Simulation summary

the yttrium rhodium antimonide Y2Rh2Sb in Immm was studied in DFT-r2SCAN, where its bare plasma frequency ωpl equals 3.60 eV, its √⟨v_F²⟩ equals 5.20 ×10⁵ m/s, its ρλ equals 20.8 ×10⁻¹⁶ Ω m², its lowest Drude plasma frequency equals 2.42 eV, its plasma frequency along the direction where it is highest equals 5.14 eV and its product of resistivity and electron mean free path along the most favourable axis equals 11.2 ×10⁻¹⁶ Ω m².
AuAsSe4 in P-1 was studied in r2SCAN+rVV10, where its 44 component of the elastic stiffness tensor in Voigt notation equals 15.1 GPa, its 55 component of the elastic stiffness tensor in Voigt notation equals 15.2 GPa, its 66 component of the elastic stiffness tensor in Voigt notation equals 14.9 GPa, its 14 component of the elastic stiffness tensor in Voigt notation equals 11.1 GPa, its 15 component of the elastic stiffness tensor in Voigt notation equals -10.3 GPa and its 16 component of the elastic stiffness tensor in Voigt notation equals -9.6 GPa.
Within DFT-r2SCAN, LaYRh2 intermetallic in Amm2 is found to have a density of states at the Fermi energy of 0.26 per eV per atom.
Within DFT-r2SCAN, ScRuPtGa intermetallic in F-43m is found to have a 450 nm reflectance of 42 %, a 550 nm reflectance of 44 %, a 633 nm reflectance of 50 % and a 650 nm reflectance of 51 %.
Tm2Ni2In intermetallic in Cmmm was studied in DFT-r2SCAN, where its cell volume per atom equals 19.3 Å^3/atom.
La8ZnIn3 intermetallic in Cmc21 was studied in DFT-r2SCAN, where its electric field gradient Vzz at Zn equals 2.36 ×10²¹ V/m², its (Vxx − Vyy)/Vzz at the Zn site equals 0.02, its magnitude of CQ(Zn) equals 6.97 MHz and its highest Zn NQR frequency equals 2.09 MHz.
Within DFT-HSE06, NaBiWO4(SO4) in I-4 is found to have a calculated smallest direct gap of 5.23 eV, a bandgap calculated with spin–orbit coupling (SOC) of 4.18 eV and a calculated lowest direct bandgap including spin-orbit interaction of 4.29 eV.
Y2O2(SO4) in C2/c was studied in DFT-r2SCAN, where its electron density-of-states effective mass equals 1.3 mₑ, its effective density of states for electrons at room temperature equals 3.7e+19 cm⁻³, its energy difference between the first and second conduction bands equals 0.54 eV, its effective mass of holes equals 2.6 mₑ, its hole DOS effective mass equals 13 mₑ and its VB effective density of states at room temperature equals 1.1e+21 cm⁻³.
Within r2SCAN+rVV10, KTlZrS3 in P21/m is found to have a 3p orbital population per S atom (occupied states) of 4.8 and a centroid of the occupied S 3p PDOS (E_VBM = 0) of -2.35 eV.
the lanthanum zinc silicide La2Zn5Si in Cmcm was studied in DFT-r2SCAN, where its interband ε2 at 3 eV equals 14 and its interband ε2 at 5 eV equals 8.4.
the strontium osmium oxide Sr7Os4O19 in C2/m was studied in DFT-r2SCAN, where its average Sr Bader charge equals 1.65 e, its average Os Bader charge equals 2.52 e and its average O Bader charge equals -1.14 e.
Sc2Ni4Zn5 intermetallic in Fmmm was studied in DFT-r2SCAN, where its magnitude of CQ(Ni) equals 9.17 MHz and its highest Ni NQR frequency equals 4.59 MHz.
the lanthanum scandium silicide La2ScSi2 in P4/mbm was studied in DFT-r2SCAN, where its 3p orbital population per Si atom (occupied states) equals 3.0 and its mean energy of the filled silicon 3p states measured from the Fermi level equals -2.18 eV.
Within DFT-r2SCAN, Sr2Ni5Zn5 in Pmmm is found to have a bare intraband plasma frequency ħω_p of 4.38 eV, a minimum Drude plasma frequency over polarization directions of 3.06 eV, a lowest volume plasmon energy Ep of 11.76 eV, a plasmonic figure of merit −ε′/ε″ at 633 nm of 0.65, a percentage of solar radiation absorbed by an opaque slab of 36 % and a luminous transmittance of a 10 nm thick film of 37 %.
Within DFT-r2SCAN, LaScAg intermetallic in P4/nmm is found to have a CIELAB lightness L* of 82, a colour parameter a* of -3, a b* of 10 and a C* value in CIELAB color space of 10.
Pd5Au2Zn intermetallic in I4/mmm was studied in DFT-r2SCAN, where its elastic shear modulus equals 50.1 GPa, its modulus of elasticity in tension equals 137 GPa, its Poisson ratio (ν) equals 0.37, its crystal density equals 13.4 g/cm³, its bulk modulus of elasticity equals 173 GPa and its universal anisotropic index equals 0.94.